Q: What does DFT-r2SCAN give for Zr0.6Ge0.4O2 on 4H-SiC (remark: a learned potential made the glass)?
A: The insulator density is 4.411 g cm⁻³ and the optical permittivity of the dielectric is 3.537.

Task: estimate the r²SCAN with HSE06's opening result for amorphous SiO2/largely crystalline HfO2 with a mixed oxide layer of 75% Ge and 25% Ti (remark: a learned potential made the glass).
Answer: theoretical bandgap (slab calculation) 4.497 eV

Task: estimate the dielectric-dependent PBE0 result for Sc2Si2O7 on 4H-SiC (remark: a learned potential made the glass).
Answer: theoretical E_g,ins 7.462 eV

Task: estimate the DFT-r2SCAN result for BP (110) covered by Nb.
Answer: interfacial energy 0.44 J/m²

Q: What does r²SCAN with hybrid band edges give for La0.8Zr0.2O1.6 on monolayer MoTe2 (remark: a learned potential made the glass; this method failed its lab check)?
A: The CBM of La0.8Zr0.2O1.6 relative to MoTe2 is 3.114 eV and the VBM of MoTe2 relative to La0.8Zr0.2O1.6 is 0.988 eV.

Task: estimate the DFT-r2SCAN result for substitutional Sb on the Ge site at the GeO2/Ge(001) interface (1.55×10¹⁴ atoms/cm²) (remark: energies inside the oxide are probably several eV too high; an idealized interface; this method failed its lab check).
Answer: energy at the O site in bulk GeO2 relative to the main interface site 0.53 eV

Q: What does r²SCAN+rVV10 give for MoO3 (100) [Pnma] on top of CaZn2P2 (10-11) [P-3m1]?
A: The work of separation W_sep is 0.75 J/m², the minimum distance across the interface d_min is 2.06 angstrom and the interfacial dipole shift is 2.30 eV.

Task: estimate the r²SCAN+rVV10 result for Ba3As14 (010) [P21/c] on top of AgAlSe2 (110) [I-42d].
Answer: work of separation W_sep 0.51 J/m², minimum distance across the interface d_min 2.52 angstrom and interfacial dipole shift -0.58 eV

Task: estimate the r²SCAN+rVV10 result for Ni(111) on Si-ended Mo3Si(110) (A15 structure).
Answer: interfacial distance 1.68 angstrom

Q: What does r²SCAN+rVV10 give for Gd3Ga5O12 (110) [Ia-3d] on top of AlInAs2 (112) [P-4m2] [zincblende (110)]?
A: The work of separation W_sep is 1.19 J/m², the minimum distance across the interface d_min is 1.72 angstrom and the interfacial dipole shift is -0.33 eV.

Task: estimate the r²SCAN with HSE06 band edges result for GaN (0001) covered by TaSn2 (remark: this method failed its lab check).
Answer: φ_Bn 0.35 eV and φ_Bp 2.80 eV

Q: What does r²SCAN+rVV10 give for La2SiO5 (010) [P21/c] on top of Pd (111) [Fm-3m] (remark: this method missed its lab check)?
A: The out-of-plane ε_∞ of the film is 3.66.

Task: estimate the r²SCAN+rVV10 result for the Zn (0001)/AlF3 (10−10) interface (remark: this method failed a lab check: a work of adhesion's change between two substrates).
Answer: work of separation W_sep 0.17 J/m², interfacial work of adhesion (bounded above by 2γ of the metal) 0.17 J/m² and θ_c 135 °

Task: estimate the r²SCAN with HSE06 band edges result for c-BN (001) covered by TaCr2 (remark: this method failed its lab check).
Answer: φ_Bn 3.08 eV and φ_Bp 2.70 eV

Q: What does r²SCAN with HSE06 band edges give for Si (001) covered by NiSi2, with segregated Li (remark: this method failed its lab check)?
A: The φ_Bn is 0.09 eV and the φ_Bp is 1.03 eV.

Q: What does r²SCAN+rVV10 with HSE06 band edges give for FeB (110) [Pnma] on a Ba3P4 (110) [Fdd2] substrate (remark: this method failed a lab check: a barrier's change between two metals on one substrate)?
A: The φ_Bn is 0.72 eV and the φ_Bp is 0.35 eV.

Q: What does DFT-r2SCAN give for Si (111) covered by AuCu?
A: The interfacial energy is 0.52 J/m².

Q: What does DFT-r2SCAN give for Pt in place of Mo at the interface of MoSi2(110) on Si(001) (1.12×10¹⁴ per cm²) (remark: another sort of site lies lower; an idealized interface; this method failed its lab check)?
A: The electron injection barrier at the contact is 0.58 eV and the hole barrier height is 0.20 eV.

Task: estimate the r²SCAN+rVV10 result for Cu (100) [Fm-3m] on top of Pb2ZrTiO6 (110) [I4mm] [perovskite (100)] (remark: this method failed a lab check: work of separation).
Answer: work of separation W_sep 1.40 J/m²

Task: estimate the r²SCAN+rVV10 with HSE06 band edges result for CdTe (110) [F-43m] covered by InOF (011) [Fddd].
Answer: VBM of InOF relative to CdTe -2.48 eV and CBM of InOF relative to CdTe -0.62 eV

Q: What does r²SCAN+rVV10 give for MgF2 (100) [P42/mnm] on top of Al2O3 (100) [C2/m]?
A: The work of separation W_sep is 0.81 J/m², the minimum distance across the interface d_min is 1.86 angstrom and the interfacial dipole shift is 1.03 eV.

Task: estimate the r²SCAN+rVV10 result for SnO2 (110) [P42/mnm] on top of TiP2S6 (110) [Fdd2].
Answer: work of separation W_sep 0.66 J/m², minimum distance across the interface d_min 1.59 angstrom and interfacial dipole shift 0.33 eV

Task: estimate the r²SCAN+rVV10 result for NiSi2 (111) [Fm-3m] on top of InGaO3 (0001) [P63/mmc] (remark: this method failed a lab check: work of separation).
Answer: work of separation W_sep 1.71 J/m²

Q: What does DFT-r2SCAN give for AlN (10-10) covered by HfGe?
A: The interfacial energy is 2.04 J/m².

Q: What does a dielectric-dependent hybrid+SOC give for the La0.5Y0.5LuO3/Ba0.5Pb0.5TiO3 heterojunction, pseudomorphic on PbSnO3(001)?
A: The VBM of La0.5Y0.5LuO3 relative to Ba0.5Pb0.5TiO3 is -0.272 eV, the theoretical bandgap of La0.5Y0.5LuO3 is 6.440 eV and the theoretical bandgap of Ba0.5Pb0.5TiO3 is 2.653 eV.

Task: estimate the DFT-r2SCAN result for crystalline TaTiN2 on amorphous HfSiO4 with 7 O/nm² between them (remark: a learned potential made the glass).
Answer: Φ_m of the separated electrode 5.421 eV

Q: What does r²SCAN with HSE06 band edges give for Cr3Si on CdSe(000-1) (remark: this method failed a lab check: a barrier's change between two contacts on one III–V crystal; this method failed a lab check: a barrier's change between two nitrides or other such compounds on Si or Ge)?
A: The φ_Bn is 0.04 eV and the φ_Bp is 1.37 eV.

Task: estimate the r²SCAN+rVV10 result for the Cu (111)/LiNbO3 (11−20) interface.
Answer: interfacial distance 1.79 angstrom

Q: What does r²SCAN with HSE06 band edges give for PdSn4 on GaP(001) (remark: this method failed its lab check)?
A: The φ_Bn is 1.23 eV and the φ_Bp is 1.00 eV.

Q: What does r²SCAN with HSE06 band edges give for Co3Al/ZrO2 (remark: a learned potential made the glass; doubtful)?
A: The φ_Bp is 3.835 eV.

Q: What does a dielectric-dependent hybrid+SOC give for the PbHf0.75Ti0.25O3/LaScO3 heterojunction, pseudomorphic on PbHf0.75Ti0.25O3(001)?
A: The VBM of PbHf0.75Ti0.25O3 relative to LaScO3 is 0.806 eV, the theoretical bandgap of PbHf0.75Ti0.25O3 is 3.374 eV and the theoretical bandgap of LaScO3 is 6.156 eV.

Task: estimate the r²SCAN+rVV10 result for the Ag (111)/BaF2 (111) interface (remark: this method failed a lab check: a work of adhesion's change between two substrates).
Answer: work of separation W_sep 0.43 J/m², interfacial work of adhesion (bounded above by 2γ of the metal) 0.43 J/m² and θ_c 131 °